First-principles data

Calculations on lithium magnesium tin sulfide (Li₂MgSnS₄) in I4̄, tetragonal with DFT-HSE06 yield an average volume per atom of 22 Å3/atom. Calculations on intermetallic BaRh₃Cu₂ in P6/mmm, hexagonal with DFT-HSE06 yield an average volume per atom of 17 Å3/atom.